Computed values

With SCAN, we obtain for PbGe3 [P-4m2, #115] a theoretical energy band gap of 0.00 eV.

Calculations on Hg2GeSiP4 [I-4, #82] with SCAN+rVV10 yield a theoretical E_g (direct) of 0.958 eV.

Calculations on C8H16N2O8S2 [P-1, #2] (at 6 GPa) with DD-RSH-CAM yield a theoretical E_g (direct) of 6.234 eV.

With TM, we obtain for SnPb3STe3 [P3m1] (remark: doubtful: the cell isn't fully relaxed) a theoretical E_g (direct) of 0.726 eV.

Calculations on MnNi6Ga [P-6m2, #187] with DFT (PBEsol) yield a total magnetic moment per atom of 0.62 μB/atom.

Calculations on Hf3V4N7 [C2/m, #12] with MACE-MPA-0 (machine-learned potential) yield an average volume per atom of 10.3 A^3/atom.

Calculations on Sr2ZrTiO6 [P4/mmm, #123] (on the lattice of Ba2ZrTiO6) with r2SCAN meta-GGA yield a theoretical energy band gap of 2.11 eV.

With r2SCAN meta-GGA, we obtain for Ni3Cu2Al [C2/m, #12] an average volume per atom of 11.1 A^3/atom.

With PET-OMat-S (machine-learned potential), we obtain for AlNbRu2Co2 [Imm2, #44] (remark: without LO-TO splitting) an ω_max(Γ) of 357 cm⁻¹.

With rVV10, we obtain for CClN [Pmmn, #59] a theoretical E_g (direct) of 5.468 eV.

With rSCAN, we obtain for Na2CdBr4 [Cmmm, #65] (-0.75% uniaxial strain along [001]) a m_e* of 0.39 m0.

With r2SCANh, we obtain for P8Se11O [P1, #1] a theoretical E_g (direct) of 2.648 eV.

With DFT (PBEsol), we obtain for CuAu2Sn4 [C2/m, #12] an E_f of -0.16 eV per atom.

With HISS, we obtain for Zr3TaV8 [R3m, #160] an average DOS within approximately ±0.4 eV of the Fermi level of 1.322 states/eV per atom.

With DFT (PBEsol), we obtain for SnO2 [I4/m, #87] (+1.12% shear strain between [100] and [001]) a m_e* of 0.30 m0. As measured, unstrained SnO2 (P42/mnm) has an electron mass of 0.3 m_e (density-of-states).

Calculations on Pd3Ag2Bi [Cmmm, #65] (on the lattice of Pd3Ag2Sn) with DFT-LDA yield an average DOS within approximately ±0.2 eV of the Fermi level of 0.461 states/eV per atom.